Simulation summary

compound & space group & theory & formation energy [eV/atom] \\
\hline
Bi$_{2}$SeS$_{2}$ & Pnma, orthorhombic & HSE06 & -0.36 \\
In$_{2}$Lu$_{4}$O$_{9}$ & P$\bar{3}$c1, trigonal & r2SCAN+rVV10 & -3.20 \\
cubic ZrOS & - & r2SCAN & -2.80 \\
Ni$_{9}$Mn$_{2}$Li & P4/mmm, tetragonal & r2SCAN & -0.10 \\